Calculated properties

With DFT (PBEsol), we obtain for BaSrLaTaO6 [Cm] (remark: doubtful: the cell and its end members may not have kept one structure) a ΔE_mix vs. C2/m Ba2LaTaO6 and C2/m Sr2LaTaO6 of 4.188 meV per atom.